Formula, System, Method, Remark, "Excess-oxygen formation energy at the initially stoichiometric interface (uncorrected, chemical potential set by O2 at 0 K) [eV per O added]"
shorted metal-ferroelectric-metal structure of Pca2_1 Hf0.5Zr0.5O2(111) with Ru(0001) as top and bottom electrodes, "film thickness 6 cation planes, ordered cation arrangement, misfit strain taken up by hcp Ru, sharp interfaces, no domain walls, P measured from cubic fluorite, O-rich upper interface (+1/4 per outermost cation), P toward the lower interface", r²SCAN+rVV10, not checked against measurements; includes any change in the interface's reconstruction, -2.41
wurtzite-phase Al0.67Sc0.33N(0001) layer between two aluminum (111) contacts held at the same potential, "8 cation planes thick, ordered alloy with zigzag chains of the rarer cation, fcc Al strained to fit the film, abrupt single-domain model, with 1/3 O added for each outermost cation at its top interface, polarized away from the top interface", RPBE on r²SCAN+rVV10 geometries, not checked against measurements; an electrode reconstructed; an electrode reconstructed in the reference capacitor; includes any change in the interface's reconstruction, -3.86